PBEsol gives La₂Ta₂O₇Cl₂ (P4₂/m) a bulk modulus B0 of 73 GPa. r2SCAN gives CaSi₇N₁₀ (Pc) a bulk modulus B0 of 165 GPa. r2SCAN+rVV10 gives Sr₂Ga₂Se₅ (Pbca) a bulk modulus B0 of 40 GPa. r2SCAN predicts that Sc2WAl3 (R-3m) has a bulk modulus B0 of 119 GPa. r2SCAN+rVV10 predicts that Zr5Pb3 (P63/mcm) has a bulk modulus B0 of 108 GPa. r2SCAN predicts that Sc₃₇Si₃₀S₇ (C2/m) has a bulk modulus B0 of 85 GPa. r2SCAN+rVV10 predicts that CaAl₂As₂ (R3̄m) has a bulk modulus B0 of 65 GPa. r2SCAN+rVV10 predicts that CsK₂SnBS₅ (P1̄) has a bulk modulus B0 of 18 GPa. r2SCAN gives A15 W3Si (Pm-3n) a bulk modulus B0 of 297 GPa. r2SCAN+rVV10 gives Ca₃GeSe₃S (R3m) a bulk modulus B0 of 50 GPa. PBEsol gives Hf₃AgB₄Bi₂ (P6̄m2) a bulk modulus B0 of 104 GPa. PBEsol predicts that NaPd₃AsP₅ (P2₁/c) has a bulk modulus B0 of 100 GPa.